First-principles data

CaSc<sub>3</sub>Se<sub>4</sub> (P4/mmm, no. 123) by DFT (r2SCAN) => reflection dip wavelength λ<sub>dip</sub> 520 nm, reflectance at the dip minimum 4 %
Cu<sub>2</sub>InIrO<sub>6</sub> (C2/c, no. 15) by r2SCAN+U => copper 3d occupation number per atom 9.4, normalized first moment of the occupied Cu 3d projected density of states about the VBM -2.92 eV, indium 5s occupation number per atom 0.6, normalized first moment of the occupied In 5s projected density of states about the VBM -5.73 eV, indium 5p occupation number per atom 0.7, normalized first moment of the occupied In 5p projected density of states about the VBM -4.60 eV